Calculated properties

SnGaAlMgAs₄ (I4̄)
functional: DFT (PBEsol)
bulk modulus B: 61 GPa

Ru₆WTi₂Ta₃ (Imm2)
functional: PET-OMat-S (machine-learned potential)
bulk modulus B: 236 GPa

Ir₃Mn (P6₃/mmc)
functional: SevenNet-0 (machine-learned potential)
remark: not the ground state
bulk modulus B: 240 GPa

Rh₂BaSb (R3̄m)
functional: PET-OMat-S (machine-learned potential)
bulk modulus B: 70 GPa